r2SCAN with HSE06 band edges gives Mn on the Cu site in cuprite red copper oxide (Δμ at the growth limit of lowest defect ΔHf) (remark: further charges may be stable) an E_form at the VBM (q = +1) of 1.25 eV.
r2SCAN+SOC predicts that BaPdTe (barium palladium telluride) (#109) (remark: The undoped crystal's own electrons and holes change the coefficient by 10 μV/K or more up to 10¹⁸ per cm³ at 600 K and up to 10¹⁹ at 900 K, and the second set's often at heavier doping and lower temperature too. Those values hang on the gap, and on giving electrons and holes the same relaxation time. r2SCAN usually makes a gap too narrow. HSE06 gives these bands a gap of 1.08 eV) has an undoped Seebeck coefficient at 300 K in the density-of-states scattering model of -955 μV/K.
r²SCAN predicts that La2Ni4IrSb3 (lanthanum nickel iridium antimonide) (#115) has an EFG Vzz (Ir) of 7.96 ×10²¹ V/m² and an asymmetry parameter of the electric field gradient at Ir of 0.00.
r²SCAN gives MgIr4Zn8 intermetallic (#139) an unsigned quadrupole coupling constant (QCC) of Ir of 608 MHz and a frequency of the uppermost Ir NQR line of 307 MHz.
r²SCAN gives Nb5Ir (Cmmm) an EFG Vzz (Ir) of 8.49 ×10²¹ V/m², an asymmetry parameter of the electric field gradient at Ir of 0.73, an unsigned quadrupole coupling constant (QCC) of Ir of 168 MHz and a frequency of the uppermost Ir NQR line of 91.0 MHz.
r²SCAN predicts that the neutral Pt vacancy in Cu3Au-type VPt3 (Pt-rich) has an E_f (unrelaxed) of 2.14 eV.
r²SCAN gives NdPt4In (F-43m) an EFG Vzz (Pt) of -30.3 ×10²¹ V/m² and an asymmetry parameter of the electric field gradient at Pt of 0.00.
r²SCAN predicts that the 197Au Mössbauer spectrum of CaMgAu2Ga2 intermetallic (#164) has an Au quadrupole splitting of 2.17 mm/s, an EFG Vzz (Au) of 20.5 ×10²¹ V/m² and an asymmetry parameter of the electric field gradient at Au of 0.00.
r2SCAN+SOC predicts that GeVF5 (#15) has a magnetocrystalline anisotropy K of 0.047 MJ/m³ and a magnetic anisotropy energy (MAE) of 0.029 meV per magnetic atom.
r2SCAN with HSE06 band edges gives interstitial F in Lu(SeO3)F (P21/m) (in the growth that favours it most) an energy of defect formation with the Fermi level at the gap centre of 0.16 eV.
r2SCAN+SOC predicts that HfZr3Co2 (Fmm2) has a magnetocrystalline anisotropy K of 0.066 MJ/m³ and a magnetic anisotropy energy (MAE) of 0.023 meV per magnetic atom.
r2SCAN+SOC gives SrFeRhO6 (strontium iron rhodium oxide) (#149) an orbital moment μL of Fe for spins parallel to the c axis of 0.014 Bohr magnetons, an orbital moment μL of Rh for spins parallel to the c axis of 0.008 Bohr magnetons and an orbital magnetic moment of iron with spins along [110] of 0.002 Bohr magnetons.